DFT results

We ran r2SCAN + Landauer transport on the Σ33 (225)[1-10] symmetric tilt grain boundary in CsCl-type IrAl (remark: this method missed its lab check on pure metals' clean boundaries; may not be converged) and found that its specific resistance is 10.2 fΩ m², its mean electron reflection probability is 76.1 % and its Landauer conductance per area is 0.07437 ×10¹⁵ S/m².

We ran LAK + Landauer transport on the bcc Mo(110) / 3 atomic planes of Ta-terminated rock-salt TaN(111) / fcc Cu(111) junction (bottom layer first, near-coincidence cell with 10, 9 and 12 surface unit cells, strain no more than 3.8%, twist angles between neighbouring crystals' close-packed directions θ_1 = 0°, θ_2 = 29°) (remark: the same calculation in r2SCAN missed its lab check on sharp joins of pure metals; an idealized interface) and found that its specific resistance is 2.26 fΩ m², its mean electron reflection probability (incident from the lower Mo) is 71.4 %, its mean electron reflection probability (incident from the upper Cu) is 71.5 % and its Landauer conductance per area is 0.3158 ×10¹⁵ S/m².